[LDA] B in Si(001) at −4% strain under Te at Δμ = −0.35 eV: γ_surf = 0.765 J m-2, average of the surface stress = -1.18 N/m, distance in Δμ to the closest phase boundary = 0.55 eV, energy of the segregated relative to the unsegregated state = -0.886 eV